Computed values

orthorhombic Sc$_{3}$Se$_{2}$S(001) surface [#71], thickness t = 11.4 Å; r²SCAN; theoretical band gap 0.00 eV